C40H28N2NiO6 [P-1] by r²SCAN+rVV10 -> VB effective density of states at room temperature 1.2e+20 cm^-3, VB1–VB2 splitting in the spin channel of the VBM 0.28 eV, energy offset to the valence-band maximum of the other spin channel 0.15 eV
NiRhF6 [P312] by r²SCAN+U -> VB effective density of states at room temperature 5.7e+20 cm^-3, VB1–VB2 splitting in the spin channel of the VBM 0.00 eV, energy offset to the valence-band maximum of the other spin channel 0.17 eV
Rb2VF6 [Immm] by r²SCAN+U -> VB effective density of states at room temperature 1.1e+21 cm^-3, VB1–VB2 splitting in the spin channel of the VBM 2.79 eV, energy offset to the valence-band maximum of the other spin channel 2.78 eV
CoPd2F9 [C2] by r²SCAN+U -> VB effective density of states at room temperature 4.7e+19 cm^-3, VB1–VB2 splitting in the spin channel of the VBM 0.64 eV, energy offset to the valence-band maximum of the other spin channel 1.12 eV
C10H11Br3N4NiO [P-1] by r²SCAN+rVV10 -> VB effective density of states at room temperature 2.3e+20 cm^-3, VB1–VB2 splitting in the spin channel of the VBM 0.00 eV, energy offset to the valence-band maximum of the other spin channel 0.40 eV
RbTl3Cr2Cl9 [P-3m1] by r²SCAN+U+rVV10 -> VB effective density of states at room temperature 1.2e+20 cm^-3, VB1–VB2 splitting in the spin channel of the VBM 1.47 eV, energy offset to the valence-band maximum of the other spin channel 2.13 eV
Mn3Cr4CmO12 [Im-3] by r²SCAN+U -> VB effective density of states at room temperature 1.4e+20 cm^-3, VB1–VB2 splitting in the spin channel of the VBM 0.06 eV, energy offset to the valence-band maximum of the other spin channel 0.94 eV
EuBi3O4Cl4 [Pmm2] by r²SCAN+rVV10 -> VB effective density of states at room temperature 1.4e+20 cm^-3, VB1–VB2 splitting in the spin channel of the VBM 0.03 eV, energy offset to the valence-band maximum of the other spin channel 0.09 eV
CoMnCrO4 [P4122] by r²SCAN+U -> VB effective density of states at room temperature 4.5e+20 cm^-3, VB1–VB2 splitting in the spin channel of the VBM 0.13 eV, energy offset to the valence-band maximum of the other spin channel 1.59 eV
Li5NiSi2O8 [C2] by r²SCAN+U -> VB effective density of states at room temperature 7.2e+20 cm^-3, VB1–VB2 splitting in the spin channel of the VBM 0.03 eV, energy offset to the valence-band maximum of the other spin channel 0.04 eV
Li2Mg3MnO6 [C2/m] by r²SCAN+U -> VB effective density of states at room temperature 2.9e+20 cm^-3, VB1–VB2 splitting in the spin channel of the VBM 0.25 eV, energy offset to the valence-band maximum of the other spin channel 0.10 eV
KLaFeAmO6 [F-43m] by r²SCAN+U -> VB effective density of states at room temperature 1.8e+20 cm^-3, VB1–VB2 splitting in the spin channel of the VBM 0.17 eV, energy offset to the valence-band maximum of the other spin channel 0.93 eV
CuMg2Co3O8 [R3m] by r²SCAN+U -> VB effective density of states at room temperature 3e+20 cm^-3, VB1–VB2 splitting in the spin channel of the VBM 0.24 eV, energy offset to the valence-band maximum of the other spin channel 0.27 eV
ScVSbO6 [C2/c] by r²SCAN+U -> VB effective density of states at room temperature 4e+20 cm^-3, VB1–VB2 splitting in the spin channel of the VBM 0.02 eV, energy offset to the valence-band maximum of the other spin channel 1.08 eV
NaLi2MnO4 [Pmn21] by r²SCAN+U -> VB effective density of states at room temperature 4.2e+20 cm^-3, VB1–VB2 splitting in the spin channel of the VBM 0.00 eV, energy offset to the valence-band maximum of the other spin channel 1.19 eV
CoThF6 [R-3] by r²SCAN+U -> VB effective density of states at room temperature 2.5e+21 cm^-3, VB1–VB2 splitting in the spin channel of the VBM 0.00 eV, energy offset to the valence-band maximum of the other spin channel 0.89 eV